DFT results

| crystal | symmetry | functional | maximum refractive index over all polarization directions at a wavelength of 1550 nm |
|---|---|---|---|
| ordered Ga0.75Al0.25As | I-42m | r2SCAN+rVV10 with the gap of HSE06, with independent particles | 3.19 |